Calculated properties

crystal, space group, system, method, remark, result
SiSeS, P21/c, Fe on Si's site, r2SCAN+rVV10 with HSE06 band edges, -, ε(+/0) − Ev 0.38 eV; Ec − ε(+/0) 3.31 eV; ε(0/-) − Ev 1.25 eV; Ec − ε(0/-) 2.44 eV; ε(-/2-) − Ev 3.15 eV; Ec − ε(-/2-) 0.54 eV
ZnHgMg2S4, "I-42m, No. 121", Hg monovacancy, HSE06, further charges may be stable, ε(4+/2+) − Ev 0.06 eV; Ec − ε(4+/2+) 2.73 eV; ε(2+/-) − Ev 1.08 eV; Ec − ε(2+/-) 1.71 eV; ε(-/2-) − Ev 1.17 eV; Ec − ε(-/2-) 1.62 eV
HgNa2O2, "I4/mmm, No. 139", Na self-interstitial, HSE06, further charges may be stable, ε(+/0) − Ev 2.73 eV; Ec − ε(+/0) 0.23 eV
Ti2PtBa4O10, "Cmce, No. 64", H interstitial, r2SCAN with HSE06 band edges, -, ε(+/0) − Ev 2.60 eV; Ec − ε(+/0) 1.10 eV
wurtzite GaAs, P63mc, As vacancy, DD-RSH-CAM, further charges may be stable, ε(+/-) − Ev 0.73 eV; Ec − ε(+/-) 0.79 eV; ε(-/3-) − Ev 1.17 eV; Ec − ε(-/3-) 0.36 eV
C11H16Cl3N5Pd, P-1, "N vacancy, site 2i at 0.1 0.8 0.45", HSE06, -, ε(+/0) − Ev 0.78 eV; Ec − ε(+/0) 3.09 eV; ε(0/-) − Ev 3.47 eV; Ec − ε(0/-) 0.39 eV
Ca6K2Si4O15, "P2/c, No. 13", "Li incorporated on the Ca sublattice, site 2e at 0 0.7 0.25", HSE06, further charges may be stable, ε(0/-) − Ev 0.66 eV; Ec − ε(0/-) 6.00 eV
ZnCdO2, "Pna21, No. 33", "N incorporated on the O sublattice, site 4a at 0.1 0.14 0.41", r2SCAN with HSE06 band edges, -, ε(0/-) − Ev 1.40 eV; Ec − ε(0/-) 0.20 eV